DFT results

Ag3 O4, (010) thin film, approx. thickness 9 Å, S instead of the outermost O by PBEsol => density of states within about 0.2 eV of the Fermi level 0.424 states/eV per atom